With r2SCAN+rVV10, we obtain for an Ag(100) contact to MoS2 monolayer a shift of the vacuum level caused by the 2D overlayer of 0.402 eV.
With r2SCAN+rVV10, we obtain for an Ir(110) contact to WSe2 monolayer a shift of the vacuum level caused by the 2D overlayer of -0.698 eV.